1. amorphous Si3N4 with 4.3 NH2 and 4.3 NH per nm², reaction MeSO3H → CH3SO3* + H* (MeSO3H = methanesulfonic acid), 1.16 nm² cell: r2SCAN+rVV10 (remark: its edge-sharing tetrahedra may be unusually reactive; one patch of a glass that a learned potential made; the slab has a lower form) newly formed H-N bond length in the product 1.05 angstrom
2. bare TiN(100), reaction Ru(chd)(CO)3 → C9H7O3Ru* + H* (by C-H scission, with the H going to the surface's N; Ru(chd)(CO)3 = tricarbonyl(1,3-cyclohexadiene)ruthenium), 1.16 nm² cell: r2SCAN+rVV10 newly formed H-N bond length in the product 1.04 angstrom
3. methylated amorphous SiO₂ with 2.8 Si-CH₃/nm² and 1.4 OH/nm² (model of SiOCH), reaction O-H* + Ta(NtBu)(NMe2)3 → O-Ta(NHtBu)(NMe2)3* (Ta(NtBu)(NMe2)3 = (tert-butylimido)tris(dimethylamido)tantalum), simulation cell cross-section 1.45 nm²: r2SCAN+rVV10 (remark: one patch of a glass that a learned potential made; the slab may have a lower form) newly formed H-N bond length in the product 1.02 angstrom, newly formed Ta-O bond length in the product 2.02 angstrom